Computed values

- N1 Se1 Ta1 in P2$_{1}$/c, #14: LDA formation enthalpy -0.9 eV per atom
- Al1 In1 N5 Sc3 in Imm2, #44: LDA formation enthalpy -1.6 eV per atom
- Cs1 F2 K3 O6 P2 in Pmn2$_{1}$, #31: LAK (remark: doubtful: it includes the strain energy of another functional's geometry) formation enthalpy -2.6 eV per atom
- Rb2SnF6 in P-3m1: r2SCAN (remark: doubtful: it includes the strain energy of another functional's geometry) formation enthalpy -3.0 eV per atom
- TiS2 in P42/mnm: PBEsol formation enthalpy -1.2 eV per atom [measured: TiS2 (hexagonal, P-3m1): formation enthalpy = -407.1 kJ/mol (298 K)]
- Cu2 O6 W1 Zr1 in R$\bar{3}$, #148: PBEsol formation enthalpy -1.9 eV per atom
- Hf1 Se2 Te2 Zr1 in P3m1, #156: LDA (remark: doubtful: it includes the strain energy of another functional's geometry) formation enthalpy -1.1 eV per atom
- Mg1 O3 Zn2 in Cm, #8: LDA formation enthalpy -2.3 eV per atom
- Ta2Se5 in Pmmn, sheet, 1 layer: PET-OMat-S (machine-learned potential) (remark: doubtful: it includes the strain energy of another functional's geometry) formation enthalpy -0.5 eV per atom
- Ca3 Cd1 Cl12 Rb4 in Im$\bar{3}$m, #229: SevenNet-l3i5+D3(BJ) (machine-learned potential) formation enthalpy -2.2 eV per atom
- Br2 Nb1 S1 Se1 in C2/m, #12: r2SCAN (remark: doubtful: it includes the strain energy of another functional's geometry) formation enthalpy -1.0 eV per atom
- ilmenite-type MgSiO$_{3}$: r2SCAN+rVV10 (remark: doubtful: it includes the strain energy of another functional's geometry) formation enthalpy -3.1 eV per atom [measured: formation enthalpy = -1486.6 kJ/mol, or -3.0815 eV/atom (ilmenite, 298.15 K)]
- corundum-type Ti$_{2}$O$_{3}$: LDA (remark: doubtful: it includes the strain energy of another functional's geometry) formation enthalpy -3.3 eV per atom [measured: formation enthalpy = -1520 kJ/mol (α, 298 K)]
- Sb2 Se2 Sn1 Te2 in R3m, #160: PET-MAD-S 1.6 (machine-learned potential) (remark: doubtful: it includes the strain energy of another functional's geometry) formation enthalpy -0.2 eV per atom
- In1 Se1 in R3m, #160, two-dimensional crystal, layer number N = 1: PBE+D3 (remark: doubtful: it includes the strain energy of another functional's geometry) formation enthalpy -0.5 eV per atom
- C2 Ta1 Ti1 in P4/mmm, #123: LDA (remark: doubtful: it includes the strain energy of another functional's geometry) formation enthalpy -0.9 eV per atom
- C40 TaSi$_{2}$: MACE-MPA-0 (machine-learned potential) formation enthalpy -0.5 eV per atom [measured: formation enthalpy = -119 kJ/mol (298 K)]
- Al1 Cl3 in C2/m, #12: PBE+D3(BJ) formation enthalpy -1.7 eV per atom [measured: formation enthalpy = -704 kJ/mol (298 K)]
- η2-AlCu: r2SCAN formation enthalpy -0.2 eV per atom [measured: formation enthalpy = -9.8 kcal/mol (298 K)]
- N5 Ta2 Ti2 Zr1 in Immm, #71: PET-OMat-S (machine-learned potential) formation enthalpy -1.4 eV per atom
- Mg1 N4 Si2 Zn1 in Pc, #7: PBE+D3(BJ) (remark: doubtful: it includes the strain energy of another functional's geometry) formation enthalpy -1.0 eV per atom
- WIr2 in Fd-3m: PET-OMat-S (machine-learned potential) formation enthalpy 0.3 eV per atom
- Ga4 N3 P1 in P$\bar{4}$3m, #215: r2SCAN (remark: doubtful: it includes the strain energy of another functional's geometry) formation enthalpy -0.4 eV per atom
- Cd3 Hg2 Se1 Te4 in I$\bar{4}$m2, #119: WC (remark: doubtful: it includes the strain energy of another functional's geometry) formation enthalpy -0.3 eV per atom
- Cd1 Hf4 Pt1 in C2/m, #12: PBEsol formation enthalpy -0.4 eV per atom
- gamma-GaSe: vdW-DF-cx (remark: doubtful: it includes the strain energy of another functional's geometry) formation enthalpy -0.6 eV per atom [measured: GaSe (phase not stated): formation enthalpy = -35 kcal/mol (298 K, combustion calorimetry)]
- trirutile-type MgTa$_{2}$O$_{6}$: PBE (remark: doubtful: it includes the strain energy of another functional's geometry) formation enthalpy -2.9 eV per atom
- defect chalcopyrite ZnIn$_{2}$Te$_{4}$: PBE formation enthalpy -0.4 eV per atom
- O6 Sr2 Ta1 Ti1 in Fm$\bar{3}$m, #225: MS2 (remark: doubtful: it includes the strain energy of another functional's geometry) formation enthalpy -3.1 eV per atom
- La3 Nb2 O14 Y3 in C2, #5: MACE-MPA-0 (machine-learned potential) formation enthalpy -3.4 eV per atom
- LiSbTe2 in P-3m1: r2SCAN+rVV10 (remark: doubtful: it includes the strain energy of another functional's geometry) formation enthalpy -0.5 eV per atom
- Ge1 N4 Sn2 in P2$_{1}$/m, #11: PET-MAD-S 1.6+D3(BJ) (machine-learned potential) formation enthalpy 0.1 eV per atom